Calculated properties

Y2LuScS6 (#12) by WC (remark: doubtful: it includes the strain energy of another functional's geometry) -> E_mix (ref. YLuS3 and YScS3, both Cmcm) 0.872 meV/atom